DFT results

Within harmonic transition-state theory on optB88-vdW//rev-vdW-DF2, SiBrN(CH<sub>3</sub>)<sub>2</sub>* → N(CH<sub>3</sub>)<sub>2</sub>* + SiBr* on the Si-terminated (10-11) surface of hexagonal MoSi<sub>2</sub> (remark: the same calculation in rev-vdW-DF2 missed its lab check on barriers; the saddle has no imaginary mode on a rigid slab; the surface itself rearranges) is found to have a 200 °C forward rate constant, log10(k/s⁻¹) of 9.6, a 300 °C forward rate constant, log10(k/s⁻¹) of 10.2, a 400 °C forward rate constant, log10(k/s⁻¹) of 10.7 and a log10 of the backward rate constant in site⁻¹ s⁻¹ at 300 °C and unit coverages of 9.3.
CHCC(a) → CH(a) + C2(a) on the molybdenum (321) surface was studied in harmonic transition-state theory on rev-vdW-DF2 (remark: this method missed its lab check on barriers), where its 200 °C forward rate constant, log10(k/s⁻¹) equals 5.5, its 300 °C forward rate constant, log10(k/s⁻¹) equals 6.8, its 400 °C forward rate constant, log10(k/s⁻¹) equals 7.7 and its log10 of the backward rate constant in site⁻¹ s⁻¹ at 300 °C and unit coverages equals 3.9.